Calculated properties

Within HSE03, the (110) surface of ordered In0.5Ga0.5Sb (I-42d, #122) (13.4 Å thick film) is found to have an ionization potential (IP) of 4.75 eV.
Within DFT-HSE06, a neutral H_i center in CaTl2Br4 (P-1, #2) (35-atom supercell, elemental reference states) (remark: doubtful: it includes the strain energy of another functional's geometry) is found to have a formation enthalpy of 2.99 eV.